Simulation summary

crystal, space group, method, μ_spin(Ni) [μB], μ_spin(V) [μB]
cubic Ni2VGa, Fm-3m, rev-vdW-DF2, 0.00, 0.00